Calculated properties

[r²SCAN on r²SCAN+rVV10 geometries] a free-standing (001) film of 6 cation layers cut from monoclinic (P21/c) Hf0.5Zr0.5O2, Hf and Zr in alternate planes, 2×1 cell, bare, doped with 2 Sm for Hf and 1 O vacancy per 53 Å² cell, dopants in the middle layers (remark: not checked against measurements; includes a rearrangement of a face): solution energy (taking up bixbyite Sm2O3 and giving off monoclinic HfO2) = 0.488 eV per Sm
[r²SCAN on r²SCAN+rVV10 geometries] unsupported (100) nanosheet comprising 6 cationic layers of orthorhombic Pca21-HfO2, c is the polar axis, 1×2 cell, bare, 2 Sm substituting Hf plus 1 missing O per 51 Å² cell, in the film's middle layers (remark: not checked against measurements; the doped film is only metastable; includes a rearrangement of a face): solution energy (taking up bixbyite Sm2O3 and giving off monoclinic HfO2) = 0.806 eV per Sm, magnitude of the change on doping in the vacuum-level step = 0.71 eV